At the r2SCAN+rVV10 level, tetragonal TiAlN2(110) [rock salt (100)] on cubic CdS(110), coincidence cell 2 shows a smallest cross-interface atomic separation of 2.34 Å and an interfacial dipole of -2.06 eV.
According to r2SCAN+rVV10, orthorhombic NiGe(101) on tetragonal Sr4P2O(110) has a smallest cross-interface atomic separation of 2.44 Å and an interfacial dipole of 2.97 eV.